When holes in Sr3MgPdO6 in R-3c is calculated with HSE06 + spin-orbit coupling, the thermoelectric power at 600 K and a carrier density of 1e+18 cm⁻³ is 774 μV/K, the thermoelectric power at 600 K and a carrier density of 1e+19 cm⁻³ is 576 μV/K, the thermoelectric power at 600 K and a carrier density of 1e+20 cm⁻³ is 377 μV/K and the thermoelectric power at 600 K and a carrier density of 1e+21 cm⁻³ is 180 μV/K.
When valence-band holes in BaSrSn in Pnma is calculated with r2SCAN + spin-orbit coupling (remark: The undoped crystal's own electrons and holes change the coefficient by 10 μV/K or more up to 10¹⁹ per cm³ at 600 K and up to 10²⁰ at 900 K, and the second set's often at heavier doping and lower temperature too. Those values, of which some even have their sign reversed, hang on the gap, and on giving electrons and holes the same relaxation time. r2SCAN usually makes a gap too narrow. HSE06 gives these bands a gap of 0.33 eV), the thermoelectric power at 600 K and a carrier density of 1e+18 cm⁻³ is 7 μV/K.
We ran HSE06 + spin-orbit coupling on valence-band holes in Sn<sub>4</sub>GeTe<sub>4</sub>Se in R3m and found that its thermoelectric power at 600 K and a carrier density of 1e+18 cm⁻³ is -11 μV/K.
We ran HSE06 + spin-orbit coupling on holes in Pb2(C2O4)Cl2 in C2/m and found that its thermoelectric power at 600 K and a carrier density of 1e+18 cm⁻³ is 775 μV/K, its thermoelectric power at 600 K and a carrier density of 1e+19 cm⁻³ is 576 μV/K, its thermoelectric power at 600 K and a carrier density of 1e+20 cm⁻³ is 379 μV/K and its thermoelectric power at 600 K and a carrier density of 1e+21 cm⁻³ is 188 μV/K.
When holes in BaCa2Te3 in P-3m1 is calculated with r2SCAN + spin-orbit coupling, the thermoelectric power at 600 K and a carrier density of 1e+21 cm⁻³ is 45 μV/K.
When conduction electrons in melilite-type Sr<sub>2</sub>ZnGe<sub>2</sub>OS<sub>6</sub> is calculated with HSE06 + spin-orbit coupling, the thermoelectric power at 600 K and a carrier density of 1e+21 cm⁻³ is -48 μV/K.
We ran r2SCAN + spin-orbit coupling on holes in CuIn5Se4S4 in P-42m (remark: The undoped crystal's own electrons and holes change the coefficient by 10 μV/K or more up to 10¹⁹ per cm³ at 600 K and up to 10²⁰ at 900 K, and the second set's often at heavier doping and lower temperature too. Those values, of which some even have their sign reversed, hang on the gap, and on giving electrons and holes the same relaxation time. r2SCAN usually makes a gap too narrow. HSE06 gives these bands a gap of 1.34 eV; The holes are so heavy that they may hop rather than move in bands, which the calculation assumes) and found that its thermoelectric power at 600 K and a carrier density of 1e+18 cm⁻³ is -104 μV/K.
We ran r2SCAN + spin-orbit coupling on conduction electrons in rhombohedral Sb<sub>2</sub>Se<sub>3</sub> in R-3m (remark: The undoped crystal's own electrons and holes change the coefficient by 10 μV/K or more up to 10¹⁸ per cm³ at 300 K, up to 10¹⁹ at 600 K and up to 10¹⁹ at 900 K, and the second set's often at heavier doping and lower temperature too. Those values, of which some even have their sign reversed, hang on the gap, and on giving electrons and holes the same relaxation time. r2SCAN usually makes a gap too narrow. HSE06 gives these bands a gap of 0.19 eV) and found that its thermoelectric power at 600 K and a carrier density of 1e+18 cm⁻³ is -41 μV/K.
We ran HSE06 + spin-orbit coupling on holes in Lu2Sn2O7 in Fd-3m and found that its thermoelectric power at 600 K and a carrier density of 1e+18 cm⁻³ is 767 μV/K, its thermoelectric power at 600 K and a carrier density of 1e+19 cm⁻³ is 569 μV/K, its thermoelectric power at 600 K and a carrier density of 1e+20 cm⁻³ is 371 μV/K and its thermoelectric power at 600 K and a carrier density of 1e+21 cm⁻³ is 181 μV/K.
When conduction electrons in NbNiTe<sub>5</sub> in Cmcm is calculated with r2SCAN + spin-orbit coupling (remark: The undoped crystal's own electrons and holes change the coefficient by 10 μV/K or more up to 10²⁰ per cm³ at 300 K, up to 10²⁰ at 600 K and up to 10²¹ at 900 K, and the second set's often at heavier doping and lower temperature too. Those values hang on the overlap, and on giving electrons and holes the same relaxation time. r2SCAN can close a real gap. HSE06 gives these bands no gap), the thermoelectric power at 600 K and a carrier density of 1e+18 cm⁻³ is -1 μV/K, the thermoelectric power at 600 K and a carrier density of 1e+19 cm⁻³ is -1 μV/K, the thermoelectric power at 600 K and a carrier density of 1e+20 cm⁻³ is -1 μV/K and the thermoelectric power at 600 K and a carrier density of 1e+21 cm⁻³ is -3 μV/K.
When conduction electrons in Ca<sub>4</sub>(CN<sub>2</sub>)N<sub>2</sub> in Pnma is calculated with r2SCAN + spin-orbit coupling, the thermoelectric power at 600 K and a carrier density of 1e+21 cm⁻³ is -37 μV/K.
When valence-band holes in HfGa<sub>2</sub> in I4<sub>1</sub>/amd is calculated with r2SCAN + spin-orbit coupling (remark: The undoped crystal's own electrons and holes change the coefficient by 10 μV/K or more up to 10²¹ per cm³ at 300 K, up to 10²¹ at 600 K and up to 10²¹ at 900 K, and the second set's often at heavier doping and lower temperature too. Those values hang on the overlap, and on giving electrons and holes the same relaxation time. HSE06 gives these bands no gap), the thermoelectric power at 600 K and a carrier density of 1e+18 cm⁻³ is 8 μV/K, the thermoelectric power at 600 K and a carrier density of 1e+19 cm⁻³ is 8 μV/K and the thermoelectric power at 600 K and a carrier density of 1e+20 cm⁻³ is 8 μV/K.
When electrons in LuTe3 in Cmcm is calculated with r2SCAN + spin-orbit coupling (remark: The undoped crystal's own electrons and holes change the coefficient by 10 μV/K or more up to 10²¹ per cm³ at 300 K, up to 10²¹ at 600 K and up to 10²¹ at 900 K, and the second set's often at heavier doping and lower temperature too. Those values hang on the overlap, and on giving electrons and holes the same relaxation time. r2SCAN can close a real gap), the thermoelectric power at 600 K and a carrier density of 1e+21 cm⁻³ is -4 μV/K.
We ran HSE06 + spin-orbit coupling on valence-band holes in Sr<sub>2</sub>ZnWO<sub>6</sub> in I4/m and found that its thermoelectric power at 600 K and a carrier density of 1e+18 cm⁻³ is 787 μV/K, its thermoelectric power at 600 K and a carrier density of 1e+19 cm⁻³ is 588 μV/K, its thermoelectric power at 600 K and a carrier density of 1e+20 cm⁻³ is 392 μV/K and its thermoelectric power at 600 K and a carrier density of 1e+21 cm⁻³ is 204 μV/K.
We ran HSE06 + spin-orbit coupling on valence-band holes in LuYO<sub>2</sub>(O<sub>2</sub>) in Cm and found that its thermoelectric power at 600 K and a carrier density of 1e+18 cm⁻³ is 780 μV/K, its thermoelectric power at 600 K and a carrier density of 1e+19 cm⁻³ is 582 μV/K, its thermoelectric power at 600 K and a carrier density of 1e+20 cm⁻³ is 386 μV/K and its thermoelectric power at 600 K and a carrier density of 1e+21 cm⁻³ is 206 μV/K.
When valence-band holes in Sb<sub>4</sub>SiTe<sub>7</sub> in P-3m1 is calculated with HSE06 + spin-orbit coupling, the thermoelectric power at 600 K and a carrier density of 1e+21 cm⁻³ is 33 μV/K.